DFT results

1. wurtzite ZnO (No. 186), pair made of substitutional S on the O site and a Zn vacancy, charge -1, spin 1/2, about Cs symmetry, nucleus: Zn with 3 O at 1.94 to 1.96 Å and 1 S at 2.31 Å, 2.31 Å from the atom with the most spin: DD-PBE0 on HSE06 geometries (remark: this charge is never the stable one) ⁶⁷Zn quadrupolar coupling constant C_Q 14.3 MHz, spin density integrated over the atom's Voronoi cell 0.022 electrons